Formula	Symmetry	Theory	Minimum first-shell coordination distance d_min of La [Å]	Largest La–ligand distance in the first coordination shell [Å]
La2AgAs2O	C2/m	HSE06	2.369	2.489
La8P4Se2S	C2/m	r2SCAN	2.937	3.046
monoclinic LaCe2Sn3Bi6	C2/m	r2SCAN	3.426	3.557
La5Nb2O12	C2/m	r2SCAN	2.415	2.567
La7YO12	Pm	HSE06	2.324	2.852
La2ScInO6	P21/c	HSE06	2.376	2.969
LiLa2RuO6	P21/c	r2SCAN	2.406	2.749
monoclinic La6GeTe3S2	C2/m	r2SCAN	2.992	3.286